1. In3PAs2 (I-4m2): PET-MAD-S 1.6+D3(BJ) (machine-learned potential) bulk modulus B_0 60 GPa
2. GeBiTe3 (P-31m): MACE-MPA-0+D3(BJ) (machine-learned potential) bulk modulus B_0 33 GPa
3. Fe2CoNi (Pmmm): DFT (PBEsol) bulk modulus B_0 188 GPa
4. Au4Cu2Li3 (C2/m): DFT (r2SCAN) bulk modulus B_0 93 GPa
5. TaMoS4 (Pmma): rVV10 bulk modulus B_0 55 GPa
6. ordered MoAs0.75P0.25 (Pm): MACE-MPA-0 (machine-learned potential) bulk modulus B_0 204 GPa
7. ordered Sc0.75Al0.25N (P-43m): DFT (PBEsol) bulk modulus B_0 158 GPa
8. Cr5Co (Cmmm): DFT (PBEsol) (remark: doubtful) bulk modulus B_0 244 GPa